Computed values

[ωB97M-V//ωB97X-D3(BJ)] gaseous PtO3, name: platinum trioxide (remark: spin-contaminated): change in the cation's energy on relaxing from the neutral's geometry = -0.05 eV
[r2SCAN+rVV10] polar o-phase (Pca21) ZrO2 (001) film with 6 layers of metal ions and vacuum on both sides, polar c axis, 4 H2O adsorbed on each surface per 27 Å² cell, surfaces labeled by the as-cut polarization (remark: not checked against measurements; the film left that phase as it relaxed, and what it became depends on the search): change from the bulk in the spacing between cation layers 1 and 2 (counted from the polarization's positive face) = 8.9 %, change from the bulk in the spacing between cation layers 2 and 3 (counted from the polarization's positive face) = -7.0 %, change from the bulk in the spacing between cation layers 3 and 4 (counted from the polarization's positive face) = 10.4 %, change from the bulk in the spacing between cation layers 4 and 5 (counted from the polarization's positive face) = -7.0 %, change from the bulk in the spacing between cation layers 5 and 6 (counted from the polarization's positive face) = 9.3 %
[RPBE] nitrogen at the asymmetric Σ75 (3 -4 0)/(2 -11 10) grain boundary with 52.2° misorientation in body-centered cubic molybdenum, lowest configuration found in the search, areal density 5.37 solute atoms/nm² (remark: not checked against measurements): segregation energy from its most stable site in bulk Mo (negative if bound) (mean per solute atom) = -1.78 eV
[r2SCAN+rVV10 on rescaled rev-vdW-DF2 geometries] Si-terminated IrSi(011) slab with As substituted at one Si site 2.7 Å below the surface, indexed with b < a < c (remark: the same calculation in rev-vdW-DF2 missed its lab check on pure metals): substitution energy (As taken from gaseous AsH3 minus 3/2 H2, Si returned to solid Si) = 0.57 eV
[r2SCAN+rVV10] otherwise bare Ge(001)-(2×1), reaction Cl* + H* → HCl(g) (recombinative desorption) at the two atoms of one dimer (Ge-Cl and Ge-H), surface cell area 2.56 nm²: zero-point correction to the activation barrier = -0.06 eV, zero-point correction to the reaction energy (to the separated products) = -0.06 eV
[r2SCAN] Al on Ga's site with added F near the interface of amorphous SiO2 on amorphous InGaZnO4 (model 2), 2.3 Å into the a-InGaZnO4 from interface 1 (remark: one site in one model; the glass itself may hold the carrier; the passivant doesn't stay bonded at the defect; includes a wider rearrangement of the stack; its depth differs with its charge; the same calculation in HSE06 missed its lab check): transition level above valence band of amorphous InGaZnO4 (+1/-1) = 0.08 eV
[ωB97M-V//ωB97X-D3(BJ)] reactant adduct in the vapor-phase ligand-exchange step IrF6 + AlH(CH3)2 → IrHF5 + Al(CH3)2F, quartet spin state (remark: not checked against measurements; strong spin-orbit coupling is left out): enthalpy at 298 K relative to the separated reactants = -254.8 kJ/mol
[HSE06] GaN, Fe incorporated on the Ga sublattice neighboring H in an interstitial position, charge 0, spin 2, about Cs symmetry, nucleus: Ga with 4 N at 1.94 to 1.96 Å, 2.93 Å from the atom with the most spin, mean of 2 alike (remark: the isotropic part lacks core polarization): isotropic ⁶⁹Ga hyperfine coupling a = 7.70 MHz, axial ⁶⁹Ga hyperfine coupling b (A∥ = a + 2b) = 0.84 MHz
[r2SCAN] amorphous In-Ga-O with In:Ga = 3:1, O atom (bonded to 3 In; 2.55 Å from the defect) at an O vacancy holding one H (charge -1; as H on metal; the missing O was bonded to 3 In and 1 Ga; nearest metals Ga at 1.3 Å, In at 1.7 Å, In at 2.6 Å, In at 2.6 Å and In at 3.7 Å) (remark: not checked against measurements; a learned potential made the glass; metals trap two of the electrons, and in HSE06 such forms are almost never as stable as charge +1; without the cell's charged background, about 0.2 eV higher per unit of positive charge; with the core hole its sign may differ): initial-state O 1s binding-energy shift (relative to its element's mean in the defect-free film) = 0.14 eV, initial-state O 1s binding-energy shift (relative to the same atom without the defect) = 0.25 eV
[PBEsol on rescaled r2SCAN geometries] TiAl (space group #123), indexed in the four-atom cell setting (remark: not checked against measurements): bulk ballistic conductance per area at 300 K (along [001]) = 0.742 ×10¹⁵ S/m²
[harmonic transition-state theory on optB88-vdW//rev-vdW-DF2] the reaction SiHCl3* → SiHCl2* + Cl* on Co/Si-terminated CoSi2(110) (remark: the same calculation in rev-vdW-DF2 missed its lab check on barriers; it probably has a faster way to split): log10 of the forward rate constant in s⁻¹ (200 °C) = 7.5, log10 of the forward rate constant in s⁻¹ (300 °C) = 8.3, log10 of the forward rate constant in s⁻¹ (400 °C) = 8.9, log10 of the backward rate constant in s⁻¹ (300 °C, per site at unit coverages) = 2.1, log10 of the reaction probability per collision from the gas (300 °C) = -3.6
[r2SCAN] Au (space group Fm-3m), free-standing 3.1 nm thick (100) film, 15 atomic layers, 300 K, current along [011], by projection on atomic spheres: share of the ballistic conductance (layer 7 from the top) = 6.8 %, share of the ballistic conductance (layer 8 from the top) = 6.8 %